First-principles data

Au$_3$Al$_2$GaSe$_6$ in C2/m, #12 / DFT-r2SCAN / formation energy: -0.5 eV/atom